Simulation summary

Compound & Space group & System & Method & Result \\
\hline
tetragonal Ba$_3$Pa$_2$As$_2$O$_5$ & I4/mmm, #139 & - & r2SCAN shifted to the HSE06 gap & n(E ⊥ c) at 589 nm 2.79; refractive index n$_c$ at 589 nm 3.16 \\
CsRb3K2Bi2 & P3m1 & - & r2SCAN+rVV10 & number of 5p electrons per cesium atom in filled states 6.0; cesium 5p band centre (filled states only, valence band top at zero) -9.77 eV; number of 4p electrons per rubidium atom in filled states 6.0; rubidium 4p band centre (filled states only, valence band top at zero) -12.38 eV; number of 3p electrons per potassium atom in filled states 6.0; potassium 3p band centre (filled states only, valence band top at zero) -14.88 eV \\
monoclinic MnIrGe$_2$ & C2/m, #12 & - & DFT (r2SCAN) & PDOS(E$_F$) of manganese 3d orbitals per eV per atom of Mn 0.67; PDOS(E$_F$) of iridium 5d orbitals per eV per atom of Ir 0.36; PDOS(E$_F$) of germanium 4s orbitals per eV per atom of Ge 0.027; PDOS(E$_F$) of germanium 4p orbitals per eV per atom of Ge 0.20 \\
tetragonal RuPd$_3$Pt$_{12}$ & P4/mmm, #123 & 99Ru Mössbauer parameters & DFT (r2SCAN) & isomer shift (IS) at the Ru site relative to Ru metal -0.42 mm/s; nuclear quadrupole coupling constant of ruthenium 0.16 mm/s; principal component of the electric field gradient at the ruthenium site 2.10 ×10²¹ V/m²; Ru quadrupolar asymmetry parameter η$_Q$ 0.00 \\